GaAlAsSb (space group P3m1, No. 156)
functional: PBEsol
elastic tensor component C44: 26.02 GPa
isotropic Poisson ratio (VRH): 0.272
HV (empirical estimate): 4.720 GPa
vL (polycrystal): 4.612 km/s
transverse sound velocity vt of the polycrystalline aggregate: 2.582 km/s
Debye temperature from elastic constants: 288.9 K

HfFe2Ge (space group Fm-3m, No. 225)
functional: r²SCAN
elastic tensor component C44: 123.2 GPa
isotropic Poisson ratio (VRH): 0.257
vL (polycrystal): 5.798 km/s
transverse sound velocity vt of the polycrystalline aggregate: 3.314 km/s
Debye temperature from elastic constants: 466.2 K

Sc3Pd2Al4 (space group P-6, No. 174)
functional: PET-OMAD-S (machine-learned potential)
elastic tensor component C44: 75.87 GPa
isotropic Poisson ratio (VRH): 0.333
vL (polycrystal): 5.423 km/s
transverse sound velocity vt of the polycrystalline aggregate: 2.716 km/s
Debye temperature from elastic constants: 349.0 K

MnNi2Co (space group I4/mmm, No. 139)
functional: MEAM (force field)
elastic tensor component C44: 92.43 GPa
isotropic Poisson ratio (VRH): 0.322

CsSmO2 (space group R-3m, No. 166)
functional: MACE-MPA-0 (machine-learned potential)
elastic tensor component C44: 21.44 GPa
isotropic Poisson ratio (VRH): 0.268
vL (polycrystal): 4.248 km/s
transverse sound velocity vt of the polycrystalline aggregate: 2.393 km/s
Debye temperature from elastic constants: 291.4 K

Sc2Co3Si (space group P63/mmc)
functional: PBEsol
elastic tensor component C44: 64.13 GPa
isotropic Poisson ratio (VRH): 0.283
vL (polycrystal): 6.782 km/s
transverse sound velocity vt of the polycrystalline aggregate: 3.733 km/s
Debye temperature from elastic constants: 525.9 K

Co2VGeSi2 (space group P4/mmm, No. 123)
functional: MACE-MPA-0 (machine-learned potential)
elastic tensor component C44: 45.96 GPa
isotropic Poisson ratio (VRH): 0.395
vL (polycrystal): 6.255 km/s
transverse sound velocity vt of the polycrystalline aggregate: 2.611 km/s
Debye temperature from elastic constants: 387.9 K

GdNiAl4Ge2 (space group R-3m, No. 166)
functional: MACE-MPA-0 (machine-learned potential)
elastic tensor component C44: 37.83 GPa
isotropic Poisson ratio (VRH): 0.281
vL (polycrystal): 5.025 km/s
transverse sound velocity vt of the polycrystalline aggregate: 2.772 km/s
Debye temperature from elastic constants: 345.6 K